Simulation summary

- BaPdGe3 (I4mm), -1% uniaxial strain along [110]: PBEsol lowest zone-centre optic mode frequency (negative when imaginary) 98.68 cm⁻¹
- BaMg5P4 (P-3m1, no. 164): PBEsol C13 32.10 GPa, C33 104.2 GPa, C44 37.03 GPa, polycrystalline Poisson's ratio ν (Hill average) 0.273, longitudinal sound speed in the polycrystalline material 5.908 km/s, S-wave velocity of the polycrystalline material 3.304 km/s
- TeSe3O12 (P2): HSE06 (remark: doubtful: it includes the strain energy of another functional's geometry) energy of mixing ΔE_mix (reference states: TeO3 and SeO3, both in space group Pnna) 9.467 meV per atom
- CaMn2Sn2 (I4/mmm, no. 139), on the lattice of BaMn2Sn2: LDA total magnetic moment per atom 0.0 μB/atom
- zinc-blende beryllium monosulfide, +2% biaxial strain in the (110) plane: sX-LDA (remark: without LO-TO splitting) highest optical phonon frequency at Γ 582 cm⁻¹
- MgCdZnO3 (P3m1, no. 156): PBEsol C33 221.6 GPa, C44 20.28 GPa, polycrystalline Poisson's ratio ν (Hill average) 0.389, longitudinal sound speed in the polycrystalline material 5.483 km/s, S-wave velocity of the polycrystalline material 2.337 km/s, Debye temperature derived from elastic moduli 332.6 K
- CaCuPN (P4/nmm, no. 129): HSE06 volume 14 Å^3/atom
- Ba3B2Ti3O12 (P-62m, no. 189), +1.6% biaxial strain in the (0001) plane, other dimensions held: HISS calculated lowest direct bandgap 4.848 eV
- Cd4S2SeTe (I-42m): MACE-MPA-0 (machine-learned potential) volume 30 Å^3/atom
- alpha-tellurium(IV) oxide: r2SCAN static ε_r 21 [experiment: static permittivity 23.4 (single crystal, 298 K)]
- Cu2In2S3Te (C2, no. 5): PBEsol volume 23 Å^3/atom
- MnRh2Ga (Fm-3m, no. 225), -0.75% uniaxial strain along [001]: r2SCAN average DOS within approximately ±0.2 eV of the Fermi level 0.585 states/eV per atom, average Fermi velocity 3.179 10⁵ m/s, spin polarisation near the Fermi level 62.70 %, maximum site-projected spin moment 3.844 Bohr magnetons, strain energy 0.443 meV per atom, stress along the uniaxial loading direction (positive for tension) -1.412 GPa